Computed values

formula & functional & remark & additive-assisted fraction of nitride ER & log10 of the nitride etch rate in nm/min & log10 of the nitride selectivity \\
\hline
HF with TFA additive at 250 °C, 2000 Pa & B3LYP-D3(BJ) saddle energies with OrbMol vibrations in Eyring rates & the pressure is the additive's, beside 1,000 Pa of HF & 0.89 & -1.94 & 3.75 \\